Relaxed structures from a DFT study of interstitial Na at the 90° Shockley partial in Si (Fd-3m)

They can include metastable forms and reference structures, such as a clean host or a free molecule. Learned potentials proposed many of the starting structures, and made any amorphous part.

The defect in the dipole's cell (NaSi576, net moment 0.9 μB), relaxed in r2SCAN:
577
Lattice="18.8602 -18.9094 0.0129 21.0645 18.9094 -0.0214 0 0 15.3992" pbc="T T T"
Si 19.654 -16.149 0.013
Si 21.84 -15.346 0.017
Si 15.077 -12.992 0.011
Si 21.744 -12.989 0.013
Si 17.298 -12.199 0.015
Si 23.928 -12.159 0.012
Si 10.551 -9.861 0.014
Si 17.262 -9.835 0.011
Si 23.899 -9.818 0.008
Si 19.487 -9.052 0.011
Si 19.512 -6.692 0.011
Si 26.122 -6.697 0.001
Si 8.262 -5.885 0.009
Si 15.068 -5.897 0.005
Si 21.738 -5.903 0.007
Si 28.337 -5.93 0.023
Si 28.378 -3.584 0.029
Si 15.166 -3.532 0.004
Si 21.836 -3.545 0.007
Si 3.686 -2.759 0.019
Si 17.435 -2.757 0.004
Si 24.067 -2.754 -0.003
Si 17.736 -0.409 0.011
Si 1.097 0.398 0.026
Si 20.261 2.747 0.004
Si 34.025 2.711 -0.002
Si 7.345 2.789 0.001
Si 13.747 2.893 0.017
Si 22.508 3.545 0.002
Si 15.957 3.603 0.006
Si 36.235 3.554 0
Si 16.017 5.939 0.01
Si 22.618 5.902 0.001
Si 29.355 5.852 0.01
Si 31.608 6.649 -0.009
Si 18.228 6.709 0.002
Si 24.861 6.68 0.003
Si 24.895 9.046 0.002
Si 11.643 9.063 -0.008
Si 18.249 9.055 0.006
Si 13.849 9.825 0.027
Si 20.458 9.846 -0.002
Si 27.13 9.828 0.012
Si 20.426 12.201 -0.004
Si 27.107 12.203 0.001
Si 16.02 12.941 -0.008
Si 22.635 12.992 -0.005
Si 22.543 15.351 -0.008
Si 18.107 16.131 -0.008
Si 3.359 -0.4 0.079
Si 7.634 0.426 0.071
Si 13.825 12.159 0.061
Si 30.595 -2.85 0.161
Si 13.351 0.61 0.262
Si 31.13 -0.602 0.673
Si 11.138 0.615 1.255
Si 33.373 -0.605 1.672
Si 11.721 -3.427 1.806
Si 10.582 2.866 1.76
Si 16.35 -16.143 1.927
Si 18.547 -15.34 1.939
Si 18.43 -12.984 1.936
Si 25.027 -12.959 1.923
Si 13.904 -12.249 1.934
Si 20.637 -12.196 1.936
Si 13.895 -9.857 1.928
Si 20.597 -9.841 1.932
Si 27.187 -9.819 1.907
Si 16.134 -9.059 1.938
Si 29.405 -9.095 1.927
Si 9.431 -9.041 1.941
Si 22.804 -9.043 1.934
Si 29.397 -6.774 1.934
Si 16.165 -6.685 1.94
Si 22.823 -6.695 1.932
Si 9.437 -6.638 1.93
Si 18.409 -5.906 1.937
Si 25.037 -5.917 1.925
Si 11.687 -5.826 1.869
Si 25.111 -3.567 1.926
Si 4.839 -3.537 1.949
Si 18.51 -3.545 1.939
Si 33.748 -2.901 1.935
Si 20.757 -2.751 1.929
Si 14.055 -2.703 1.908
Si 27.511 -0.457 1.873
Si 21.034 -0.401 1.911
Si 23.298 0.393 1.859
Si 37.737 0.407 1.903
Si 23.615 2.739 1.916
Si 4.083 2.76 1.933
Si 16.97 2.754 1.935
Si 32.743 3.41 1.904
Si 19.195 3.545 1.931
Si 25.905 3.496 1.911
Si 6.233 3.608 1.905
Si 12.716 3.729 1.921
Si 32.722 5.821 1.919
Si 19.299 5.9 1.928
Si 25.986 5.87 1.918
Si 12.737 6.037 1.931
Si 14.952 6.738 1.935
Si 21.523 6.696 1.926
Si 8.345 6.768 1.862
Si 28.268 9.03 1.937
Si 14.955 9.066 1.947
Si 21.558 9.056 1.926
Si 17.154 9.847 1.931
Si 23.782 9.845 1.925
Si 17.12 12.19 1.929
Si 23.759 12.209 1.924
Si 19.314 12.982 1.922
Si 25.982 13.007 1.926
Si 19.222 15.331 1.911
Si 21.406 16.14 1.916
Si 21.103 18.5 1.923
Si 31.591 -6.01 2.024
Si 27.328 -2.811 1.954
Si 7.062 -2.708 1.956
Si 14.532 -0.376 2.008
Si 4.487 0.413 2.001
Si 16.748 0.4 1.96
Si 30.297 2.688 1.971
Si 28.245 6.632 1.958
Si 31.569 -3.684 2.093
Si 6.799 -0.341 2.107
Si 29.681 0.327 2.253
Si 11.238 -0.344 3.462
Si 34.392 0.326 3.703
Na 31.837 1.188 3.688
Si 9.473 3.683 3.694
Si 26.088 -9.07 3.84
Si 12.777 -9.03 3.846
Si 12.793 -6.632 3.824
Si 24.056 -2.761 3.849
Si 10.662 -2.651 3.753
Si 24.261 -0.408 3.823
Si 36.661 -0.438 3.797
Si 1.114 0.405 3.848
Si 26.469 0.375 3.781
Si 34.082 2.748 3.812
Si 13.689 2.781 3.827
Si 22.521 3.541 3.842
Si 36.286 3.565 3.833
Si 22.629 5.903 3.846
Si 9.452 6.008 3.764
Si 24.874 6.685 3.842
Si 24.912 9.059 3.844
Si 20.418 12.191 3.849
Si 27.15 12.251 3.846
Si 22.624 12.983 3.847
Si 22.526 15.339 3.842
Si 18.127 16.121 3.842
Si 19.658 -16.146 3.869
Si 21.842 -15.341 3.871
Si 15.08 -12.987 3.857
Si 21.739 -12.991 3.862
Si 17.304 -12.202 3.861
Si 23.93 -12.194 3.857
Si 10.55 -9.867 3.862
Si 23.889 -9.851 3.856
Si 17.266 -9.84 3.858
Si 19.49 -9.057 3.858
Si 19.515 -6.699 3.857
Si 26.083 -6.743 3.851
Si 28.299 -6.045 3.856
Si 15.052 -5.871 3.863
Si 21.737 -5.905 3.856
Si 8.325 -5.805 3.863
Si 28.312 -3.738 3.866
Si 21.833 -3.551 3.851
Si 34.824 -3.61 3.884
Si 15.125 -3.495 3.869
Si 8.315 -3.391 3.854
Si 3.661 -2.768 3.865
Si 17.414 -2.744 3.866
Si 3.344 -0.407 3.871
Si 17.721 -0.397 3.921
Si 13.434 0.423 3.9
Si 19.988 0.396 3.871
Si 20.273 2.746 3.853
Si 26.971 2.698 3.874
Si 7.3 2.892 3.857
Si 15.906 3.552 3.856
Si 29.357 5.828 3.914
Si 15.995 5.905 3.859
Si 31.606 6.64 3.855
Si 18.21 6.687 3.851
Si 11.645 6.774 3.852
Si 18.239 9.037 3.851
Si 11.639 9.094 3.86
Si 13.857 9.818 3.879
Si 20.447 9.836 3.852
Si 27.151 9.86 3.853
Si 13.841 12.141 3.912
Si 16.022 12.955 3.865
Si 30.447 -2.875 4.025
Si 29.305 3.429 3.981
Si 7.709 0.602 4.124
Si 29.824 -0.642 4.54
Si 9.912 0.606 5.124
Si 27.634 -0.62 5.533
Si 10.449 2.851 5.627
Si 11.712 -3.436 5.738
Si 33.421 -0.432 5.727
Si 37.73 0.401 5.729
Si 8.359 6.749 5.715
Si 16.323 -16.151 5.799
Si 18.528 -15.351 5.796
Si 18.421 -12.993 5.791
Si 25.026 -12.944 5.796
Si 13.944 -12.205 5.785
Si 20.629 -12.205 5.789
Si 20.587 -9.85 5.786
Si 13.915 -9.83 5.77
Si 27.194 -9.828 5.76
Si 22.795 -9.059 5.78
Si 29.4 -9.065 5.795
Si 9.43 -9.046 5.788
Si 16.15 -9.048 5.782
Si 16.177 -6.683 5.778
Si 22.808 -6.714 5.782
Si 29.393 -6.742 5.804
Si 9.437 -6.646 5.785
Si 31.598 -5.999 5.845
Si 18.419 -5.907 5.781
Si 25.018 -5.947 5.777
Si 11.682 -5.833 5.763
Si 4.824 -3.554 5.781
Si 25.068 -3.612 5.78
Si 18.523 -3.55 5.779
Si 27.277 -2.907 5.773
Si 20.768 -2.753 5.779
Si 33.703 -2.797 5.784
Si 7.032 -2.711 5.771
Si 14.017 -2.697 5.818
Si 21.052 -0.405 5.791
Si 4.326 0.407 5.823
Si 16.589 0.407 5.844
Si 23.283 0.405 5.774
Si 16.958 2.748 5.783
Si 4.087 2.772 5.784
Si 23.595 2.751 5.778
Si 19.192 3.538 5.774
Si 25.864 3.532 5.778
Si 32.878 3.508 5.782
Si 6.242 3.63 5.801
Si 12.662 3.583 5.753
Si 12.705 5.928 5.762
Si 19.297 5.897 5.775
Si 25.972 5.896 5.776
Si 32.786 5.884 5.77
Si 14.918 6.695 5.784
Si 21.525 6.688 5.772
Si 28.226 6.669 5.807
Si 14.938 9.035 5.8
Si 21.557 9.047 5.773
Si 28.26 9.052 5.785
Si 17.145 9.815 5.777
Si 23.782 9.833 5.771
Si 17.123 12.157 5.775
Si 23.754 12.197 5.769
Si 19.311 12.98 5.775
Si 25.975 12.992 5.77
Si 19.227 15.336 5.775
Si 21.413 16.143 5.77
Si 21.127 18.508 5.753
Si 31.573 -3.674 5.898
Si 6.533 -0.376 5.883
Si 14.268 -0.336 5.946
Si 30.628 2.687 5.921
Si 31.179 0.332 6.23
Si 9.818 -0.374 7.309
Si 10.412 -2.683 7.596
Si 24.433 -0.412 7.641
Si 26.75 0.337 7.551
Si 34.517 0.373 7.615
Si 9.469 3.675 7.587
Si 9.444 5.998 7.641
Si 19.654 -16.149 7.723
Si 21.84 -15.346 7.721
Si 15.077 -12.993 7.715
Si 21.743 -12.989 7.715
Si 17.298 -12.199 7.717
Si 23.928 -12.16 7.712
Si 10.552 -9.864 7.714
Si 17.262 -9.835 7.713
Si 23.898 -9.819 7.709
Si 12.785 -9.052 7.697
Si 19.487 -9.052 7.711
Si 26.106 -9.038 7.686
Si 12.815 -6.668 7.674
Si 19.513 -6.692 7.711
Si 26.121 -6.699 7.701
Si 8.262 -5.885 7.709
Si 15.068 -5.897 7.705
Si 21.739 -5.902 7.709
Si 28.334 -5.934 7.724
Si 28.372 -3.588 7.735
Si 34.808 -3.635 7.688
Si 8.189 -3.511 7.698
Si 15.166 -3.532 7.704
Si 21.838 -3.544 7.709
Si 3.686 -2.759 7.721
Si 17.435 -2.757 7.704
Si 24.071 -2.753 7.702
Si 17.736 -0.409 7.712
Si 36.728 -0.415 7.668
Si 1.098 0.398 7.738
Si 19.97 0.399 7.694
Si 20.261 2.747 7.704
Si 27.012 2.695 7.663
Si 34.024 2.707 7.716
Si 7.345 2.789 7.701
Si 13.747 2.893 7.715
Si 22.508 3.545 7.703
Si 15.956 3.604 7.705
Si 36.233 3.553 7.707
Si 29.362 5.84 7.719
Si 16.017 5.939 7.708
Si 22.619 5.902 7.701
Si 31.611 6.644 7.697
Si 11.648 6.74 7.683
Si 18.228 6.709 7.701
Si 24.862 6.68 7.704
Si 24.895 9.046 7.702
Si 11.643 9.062 7.691
Si 18.249 9.055 7.705
Si 13.849 9.826 7.725
Si 20.458 9.846 7.699
Si 27.13 9.829 7.712
Si 20.426 12.2 7.7
Si 27.107 12.204 7.701
Si 16.02 12.939 7.69
Si 22.634 12.992 7.696
Si 22.543 15.351 7.696
Si 18.106 16.13 7.691
Si 3.36 -0.399 7.784
Si 7.635 0.426 7.772
Si 29.314 3.446 7.761
Si 13.825 12.159 7.759
Si 30.59 -2.87 7.865
Si 13.351 0.61 7.961
Si 31.132 -0.638 8.407
Si 11.138 0.615 8.954
Si 33.347 -0.611 9.376
Si 11.721 -3.427 9.505
Si 10.582 2.867 9.459
Si 16.332 -16.146 9.643
Si 18.532 -15.343 9.645
Si 18.427 -12.987 9.639
Si 25.028 -12.959 9.623
Si 13.899 -12.253 9.637
Si 20.634 -12.196 9.637
Si 13.894 -9.861 9.629
Si 20.597 -9.841 9.633
Si 27.186 -9.819 9.608
Si 16.132 -9.062 9.639
Si 29.404 -9.096 9.627
Si 9.432 -9.042 9.64
Si 22.805 -9.041 9.634
Si 29.397 -6.776 9.635
Si 16.164 -6.687 9.641
Si 22.828 -6.691 9.632
Si 9.438 -6.639 9.629
Si 18.409 -5.907 9.637
Si 25.043 -5.909 9.627
Si 11.687 -5.826 9.568
Si 25.126 -3.557 9.628
Si 4.839 -3.536 9.649
Si 18.511 -3.545 9.64
Si 33.747 -2.903 9.634
Si 20.758 -2.751 9.63
Si 14.055 -2.703 9.608
Si 21.038 -0.401 9.612
Si 27.598 -0.43 9.588
Si 23.304 0.393 9.564
Si 37.713 0.402 9.619
Si 23.617 2.74 9.616
Si 4.084 2.76 9.635
Si 16.968 2.754 9.635
Si 32.732 3.39 9.627
Si 19.193 3.546 9.63
Si 25.907 3.495 9.614
Si 6.234 3.608 9.605
Si 12.716 3.729 9.621
Si 32.724 5.804 9.619
Si 19.298 5.9 9.627
Si 25.988 5.87 9.618
Si 12.737 6.037 9.63
Si 14.952 6.739 9.634
Si 21.522 6.697 9.625
Si 8.345 6.768 9.562
Si 28.268 9.031 9.636
Si 14.954 9.067 9.646
Si 21.557 9.056 9.627
Si 17.154 9.847 9.63
Si 23.782 9.845 9.624
Si 17.118 12.19 9.629
Si 23.759 12.209 9.624
Si 19.311 12.986 9.624
Si 25.982 13.007 9.626
Si 19.214 15.337 9.617
Si 21.4 16.141 9.617
Si 21.086 18.5 9.627
Si 31.591 -6.017 9.725
Si 27.344 -2.786 9.66
Si 7.062 -2.708 9.656
Si 14.531 -0.376 9.707
Si 4.488 0.413 9.704
Si 16.746 0.401 9.659
Si 30.384 2.646 9.729
Si 28.247 6.633 9.659
Si 31.573 -3.694 9.799
Si 6.8 -0.341 9.808
Si 29.791 0.345 10.035
Si 11.238 -0.344 11.161
Si 34.256 0.339 11.388
Si 9.474 3.683 11.394
Si 26.089 -9.068 11.539
Si 12.777 -9.031 11.545
Si 12.793 -6.633 11.523
Si 24.062 -2.758 11.548
Si 10.662 -2.651 11.453
Si 24.281 -0.406 11.521
Si 36.569 -0.419 11.489
Si 1.108 0.404 11.547
Si 26.497 0.373 11.476
Si 33.989 2.705 11.523
Si 13.689 2.781 11.527
Si 22.517 3.542 11.539
Si 36.214 3.534 11.534
Si 22.628 5.903 11.544
Si 9.453 6.008 11.464
Si 24.873 6.686 11.54
Si 24.912 9.06 11.543
Si 20.415 12.193 11.549
Si 27.149 12.253 11.545
Si 22.623 12.983 11.546
Si 22.522 15.34 11.541
Si 18.11 16.144 11.541
Si 19.654 -16.146 11.569
Si 21.839 -15.341 11.57
Si 15.068 -13.01 11.557
Si 21.738 -12.991 11.562
Si 17.291 -12.212 11.56
Si 23.93 -12.193 11.557
Si 10.55 -9.869 11.56
Si 23.89 -9.85 11.555
Si 17.262 -9.848 11.558
Si 19.487 -9.06 11.558
Si 19.516 -6.701 11.556
Si 26.087 -6.741 11.551
Si 28.303 -6.04 11.555
Si 15.052 -5.871 11.563
Si 21.738 -5.904 11.555
Si 8.325 -5.805 11.562
Si 28.322 -3.732 11.565
Si 21.837 -3.55 11.551
Si 34.819 -3.614 11.585
Si 15.125 -3.495 11.569
Si 8.315 -3.391 11.553
Si 3.659 -2.769 11.564
Si 17.414 -2.744 11.565
Si 3.34 -0.408 11.57
Si 17.719 -0.396 11.619
Si 13.434 0.423 11.599
Si 19.985 0.396 11.569
Si 20.27 2.746 11.551
Si 26.98 2.699 11.572
Si 7.302 2.892 11.556
Si 15.905 3.553 11.556
Si 29.358 5.825 11.611
Si 15.995 5.905 11.558
Si 31.607 6.638 11.551
Si 18.21 6.688 11.551
Si 11.645 6.773 11.552
Si 18.238 9.038 11.551
Si 11.639 9.093 11.56
Si 13.857 9.815 11.58
Si 20.446 9.837 11.551
Si 27.15 9.863 11.551
Si 13.841 12.137 11.614
Si 16.02 12.953 11.565
Si 30.457 -2.869 11.729
Si 29.316 3.426 11.671
Si 7.711 0.602 11.824
Si 29.896 -0.618 12.241
Si 9.913 0.606 12.824
Si 27.678 -0.615 13.221
Si 10.45 2.851 13.327
Si 11.712 -3.436 13.438
Si 33.411 -0.433 13.419
Si 37.704 0.396 13.406
Si 8.359 6.749 13.414
Si 21.109 18.508 13.444
Si 16.307 -16.155 13.482
Si 18.515 -15.355 13.49
Si 18.417 -12.996 13.488
Si 25.026 -12.944 13.495
Si 13.942 -12.205 13.48
Si 20.626 -12.206 13.488
Si 20.587 -9.851 13.485
Si 13.915 -9.83 13.469
Si 27.194 -9.828 13.46
Si 22.795 -9.059 13.479
Si 29.4 -9.065 13.495
Si 9.43 -9.046 13.486
Si 16.149 -9.049 13.48
Si 16.177 -6.683 13.477
Si 22.81 -6.713 13.481
Si 29.394 -6.743 13.503
Si 9.437 -6.647 13.484
Si 31.599 -6.001 13.547
Si 18.418 -5.907 13.48
Si 25.021 -5.943 13.475
Si 11.682 -5.833 13.462
Si 4.823 -3.554 13.479
Si 18.523 -3.55 13.478
Si 25.076 -3.607 13.478
Si 27.286 -2.897 13.468
Si 20.768 -2.752 13.476
Si 33.702 -2.795 13.486
Si 7.032 -2.712 13.47
Si 14.017 -2.697 13.517
Si 21.051 -0.405 13.486
Si 4.326 0.407 13.52
Si 16.588 0.407 13.543
Si 23.282 0.406 13.463
Si 16.957 2.748 13.483
Si 4.088 2.771 13.481
Si 23.591 2.752 13.473
Si 19.191 3.539 13.474
Si 25.858 3.533 13.467
Si 32.857 3.513 13.476
Si 6.243 3.63 13.499
Si 12.663 3.583 13.454
Si 12.705 5.928 13.462
Si 19.297 5.897 13.475
Si 25.97 5.896 13.474
Si 32.786 5.885 13.469
Si 14.918 6.694 13.484
Si 21.524 6.688 13.471
Si 28.222 6.675 13.497
Si 14.938 9.034 13.501
Si 21.557 9.047 13.472
Si 28.259 9.056 13.481
Si 17.145 9.815 13.478
Si 23.782 9.833 13.47
Si 17.122 12.157 13.475
Si 23.754 12.197 13.467
Si 19.307 12.985 13.473
Si 25.975 12.991 13.469
Si 19.219 15.343 13.467
Si 21.407 16.145 13.468
Si 31.575 -3.677 13.6
Si 6.533 -0.377 13.582
Si 14.268 -0.336 13.645
Si 30.635 2.679 13.573
Si 31.227 0.373 13.88
Si 9.818 -0.375 15.009
Si 26.735 0.336 15.219
Si 10.412 -2.683 15.295
Si 24.422 -0.412 15.331
Si 34.524 0.376 15.299
Si 9.469 3.675 15.286
Si 9.444 5.998 15.341
Si 12.785 -9.051 15.395
Si 26.107 -9.037 15.385
Si 12.815 -6.667 15.374
Si 34.808 -3.633 15.387
Si 8.189 -3.512 15.397
Si 36.732 -0.413 15.363
Si 19.97 0.399 15.391
Si 26.997 2.695 15.354
Si 29.292 3.462 15.385
Si 11.648 6.74 15.382
